An O atom (bonded to 4 In; 2.47 Å from the defect) at interstitial H (charge -1; as a hydroxyl; nearest metals Zn at 2.4 Å, In at 2.5 Å, Zn at 2.8 Å, Zn at 2.8 Å and Zn at 2.9 Å) in amorphous In-Zn-O with In:Zn = 2:1 was studied in r2SCAN (remark: such values missed their lab check; a learned potential made the glass; it may ionize in a larger cell; metals trap two of the electrons, and in HSE06 such forms are almost never as stable as charge +1; includes a lasting rearrangement of the glass), where its ¹⁷O quadrupolar coupling constant C_Q equals 3.20 MHz and its asymmetry ηQ of the quadrupole coupling tensor equals 0.43.
An O atom (bonded to 4 Ga at 1.89 to 2.27 Å) in amorphous In-Ga-O with In:Ga = 1:5 (defect-free quenched configuration #5) was studied in HSE06 on r2SCAN geometries (remark: such values missed their lab check; a learned potential made the glass; the sign means little, as η is near 1), where its ¹⁷O quadrupolar coupling constant C_Q equals 3.58 MHz.
An O atom (bonded to 3 Ga; 3.00 Å from the defect) at an O vacancy (charge 0; the missing O was bonded to 3 Ga; nearest metals Ga at 1.5 Å, Ga at 1.6 Å, Ga at 2.1 Å, Ga at 3.6 Å and Ga at 3.7 Å) in amorphous Ga-Zn-O with Ga:Zn = 5:1 was studied in LAK on r2SCAN geometries (remark: such values missed their lab check; a learned potential made the glass), where its ¹⁷O quadrupolar coupling constant C_Q equals 5.82 MHz.
Within LAK on r2SCAN geometries, an O atom (bonded to 2 In and 3 Zn; 3.66 Å from the defect) at interstitial H (charge -1; as a hydroxyl; nearest metals Zn at 2.5 Å, Zn at 2.5 Å, Zn at 2.6 Å, Zn at 2.7 Å and In at 2.9 Å) in amorphous In-Zn oxide (In:Zn = 1:5) (remark: such values missed their lab check; a learned potential made the glass; it may ionize in a larger cell; metals trap two of the electrons, and in HSE06 such forms are almost never as stable as charge +1; includes a lasting rearrangement of the glass) is found to have a ¹⁷O quadrupolar coupling constant C_Q of -0.92 MHz.
An O atom (bonded to 4 In; 2.58 Å from the defect) at an O vacancy holding one H (charge +1; as H on metal; the missing O was bonded to 3 In and 1 Ga; nearest metals In at 2.2 Å, In at 2.2 Å, In at 2.2 Å, Ga at 2.3 Å and Ga at 4.0 Å) in amorphous In-Ga oxide (In:Ga = 2:1) was studied in LAK on r2SCAN geometries (remark: such values missed their lab check; a learned potential made the glass), where its ¹⁷O quadrupolar coupling constant C_Q equals 1.15 MHz.
Within HSE06 on r2SCAN geometries, an O atom (bonded to 2 Ga and 2 Zn; 3.54 Å from the defect) at an O vacancy with one H 3.0 Å away (charge -1; as H on metal; the missing O was bonded to 1 In, 1 Ga and 1 Zn; the metals nearest to the vacant site are Zn at 1.6 Å, In at 2.0 Å, Ga at 2.5 Å, Zn at 3.1 Å and Zn at 3.5 Å) in a-InGaZnO4 obtained at a quenching rate of 270 K ps⁻¹ (remark: such values missed their lab check; a learned potential made the glass; it may ionize in a larger cell; metals trap two of the electrons, and in HSE06 such forms are almost never as stable as charge +1; includes a lasting rearrangement of the glass) is found to have a ¹⁷O quadrupolar coupling constant C_Q of -2.54 MHz.
Within r2SCAN, an O atom (neighbours Zn at 1.86 Å (which has 3 O), In at 2.12 Å (4 O), In at 2.15 Å (6 O); 2.6 Å from the defect) at an O vacancy with one H 2.6 Å away (charge -1; as H on metal; the missing O was bonded to 3 In; the metals nearest to the vacant site are In at 1.9 Å, In at 2.2 Å, In at 2.3 Å, In at 2.9 Å and Zn at 3.2 Å) in amorphous InGaZnO_x (In/Ga/Zn molar ratio 10/1/1) (remark: such values missed their lab check; a learned potential made the glass; it may ionize in a larger cell; metals trap two of the electrons, and in HSE06 such forms are almost never as stable as charge +1) is found to have a ¹⁷O quadrupolar coupling constant C_Q of 5.52 MHz and an asymmetry ηQ of the quadrupole coupling tensor of 0.25.
An O atom (bonded to 4 In; 3.79 Å from the defect) at two interstitial H from a split H2 (charge 0; as one H on metal and a hydroxyl; the metals nearest to either H are In at 1.7 Å, In at 2.7 Å, In at 2.8 Å, In at 2.9 Å and In at 3.2 Å) in amorphous In2O3 was studied in r2SCAN (remark: such values missed their lab check; a learned potential made the glass; includes a lasting rearrangement of the glass; the sign means little, as η is near 1), where its ¹⁷O quadrupolar coupling constant C_Q equals -2.43 MHz and its asymmetry ηQ of the quadrupole coupling tensor equals 0.91.
Within LAK on r2SCAN geometries, an O atom (bonded to 1 Ga and 2 Zn; 3.62 Å from the defect) at interstitial H (charge -1; as H on metal; nearest metals Zn at 1.7 Å, Zn at 1.8 Å, Zn at 2.3 Å, Zn at 2.4 Å and Zn at 2.7 Å) in amorphous Ga-Zn oxide (Ga:Zn = 1:1) (remark: such values missed their lab check; a learned potential made the glass; usually not the lowest form at this charge; includes a lasting rearrangement of the glass) is found to have a ¹⁷O quadrupolar coupling constant C_Q of 4.29 MHz.
An O atom (bonded to 1 In and 3 Zn; 2.90 Å from the defect) at interstitial H (charge +1; as a hydroxyl; nearest metals Zn at 2.5 Å, Zn at 2.6 Å, Zn at 2.6 Å, Zn at 2.7 Å and Zn at 2.9 Å) in amorphous In-Zn-O with In:Zn = 1:2 was studied in LAK on r2SCAN geometries (remark: such values missed their lab check; a learned potential made the glass), where its ¹⁷O quadrupolar coupling constant C_Q equals -2.11 MHz.
Within r2SCAN, an O atom (bonded to 2 In and 1 Ga; 3.32 Å from the defect) at an O vacancy holding one H (charge +1; as H on metal; the missing O was bonded to 3 Ga; nearest metals Ga at 1.9 Å, Ga at 1.9 Å, Ga at 2.6 Å, In at 3.2 Å and Ga at 3.3 Å) in amorphous In-Ga-O with In:Ga = 1:2 (remark: such values missed their lab check; a learned potential made the glass) is found to have a ¹⁷O quadrupolar coupling constant C_Q of 4.88 MHz and an asymmetry ηQ of the quadrupole coupling tensor of 0.43.
An O atom (bonded to 3 In and 1 Zn at 2.12 to 2.48 Å) in amorphous In-Ga-Zn oxide (In:Ga:Zn = 5:1:3) (defect-free, quenched sample 6) was studied in r2SCAN (remark: such values missed their lab check; a learned potential made the glass), where its ¹⁷O quadrupolar coupling constant C_Q equals 2.94 MHz and its asymmetry ηQ of the quadrupole coupling tensor equals 0.68.
Within r2SCAN, an O atom (bonded to 2 Ga and 1 Zn; 2.82 Å from the defect) at an O vacancy holding one H (charge +1; as H on metal; the missing O was bonded to 2 Ga and 1 Zn; nearest metals Ga at 1.8 Å, Zn at 2.2 Å, Ga at 2.9 Å, Zn at 3.1 Å and Zn at 3.2 Å) in amorphous InGaZnO_x (In/Ga/Zn molar ratio 1/1/2) (remark: such values missed their lab check; a learned potential made the glass; includes a lasting rearrangement of the glass) is found to have a ¹⁷O quadrupolar coupling constant C_Q of 5.57 MHz and an asymmetry ηQ of the quadrupole coupling tensor of 0.15.
An O atom (bonded to 1 Ga and 3 Zn at 1.90 to 2.09 Å) in amorphous In-Ga-Zn oxide (In:Ga:Zn = 1:3:6) (defect-free, quenched sample 5) was studied in HSE06 on r2SCAN geometries (remark: such values missed their lab check; a learned potential made the glass; the sign means little, as η is near 1), where its ¹⁷O quadrupolar coupling constant C_Q equals 2.68 MHz.
An O atom (bonded to 4 In; 2.70 Å from the defect) at interstitial H (charge -1; as H on metal; nearest metals In at 1.8 Å, In at 2.2 Å, In at 2.8 Å, In at 3.0 Å and In at 3.3 Å) in amorphous In-Zn-O with In:Zn = 5:1 was studied in r2SCAN (remark: such values missed their lab check; a learned potential made the glass; the structure isn't a minimum in HSE06; usually not the lowest form at this charge), where its ¹⁷O quadrupolar coupling constant C_Q equals 1.81 MHz and its asymmetry ηQ of the quadrupole coupling tensor equals 0.26.
Within HSE06 on r2SCAN geometries, an O atom (bonded to 4 Zn; 2.11 Å from the defect) at interstitial H (charge -1; as a hydroxyl; nearest metals Zn at 2.3 Å, Zn at 2.3 Å, Zn at 2.4 Å, Zn at 2.4 Å and Zn at 2.5 Å) in amorphous Ga-Zn-O with Ga:Zn = 1:5 (remark: such values missed their lab check; a learned potential made the glass; it may ionize in a larger cell; metals trap two of the electrons, and in HSE06 such forms are almost never as stable as charge +1; includes a lasting rearrangement of the glass) is found to have a ¹⁷O quadrupolar coupling constant C_Q of 2.19 MHz.